With optB88-vdW, we obtain for Fe5In (space group P-3m1, no. 164) a density of states within about 0.2 eV of the Fermi energy of 0.706 states/eV per atom, a DOS spin polarization near E_F of -21.21 % and a largest local magnetic moment (spin contribution) of 2.433 μ_B. Calculations on In3B2As5 (space group I-4m2) with BLYP yield a density of states within about 0.2 eV of the Fermi energy of 0.072 states/eV per atom. With DFT-HSE06, we obtain for Ag5Au (space group Pmmm, no. 47) a density of states within about 0.2 eV of the Fermi energy of 0.211 states/eV per atom. With SCAN, we obtain for La2Cu (space group P-3m1) a density of states within about 0.2 eV of the Fermi energy of 0.974 states/eV per atom. With vdW-DF2, we obtain for NbMoSe3Te (space group P3m1) a density of states within about 0.2 eV of the Fermi energy of 0.650 states/eV per atom. With HSEsol, we obtain for Ir2ZnGe (space group Fm-3m, no. 225) a density of states within about 0.2 eV of the Fermi energy of 0.181 states/eV per atom and a ⟨v_F⟩ of 5.368 10⁵ m/s. With r2SCAN+D3(BJ), we obtain for SrCaLi (space group P4/nmm) (remark: doubtful) a density of states within about 0.2 eV of the Fermi energy of 0.970 states/eV per atom. Calculations on Ca2Cu2Sn (space group Cmmm) with DFT-PBEsol yield a density of states within about 0.2 eV of the Fermi energy of 0.484 states/eV per atom, a Drude plasma energy ħω_p averaged over directions of 5.246 eV and a bulk resistivity × MFP, directional mean of 13.39 10⁻¹⁶ Ω m².